Calculated properties

At the level of a mean-field microkinetic model on r²SCAN+rVV10//rev-vdW-DF2 (worse than guessing on published processes), thermal ALD of iridium on Ir(100) with Ir(CH2CHCH2)3 as the precursor, followed by O3 and then H2 (doses: 10 Pa for 2 s then 100 Pa for 10 s then 100 Pa for 10 s, with 5 s purges) (remark: this model missed its lab check; the model has no sink for the precursor's carbon, so any that stays limits growth; self-limited growth) shows a net GPC (Ir, 200 °C) of 1.3 atoms/nm², a net GPC (Ir, 300 °C) of 1.2 atoms/nm² and a net GPC (Ir, 400 °C) of 1.1 atoms/nm².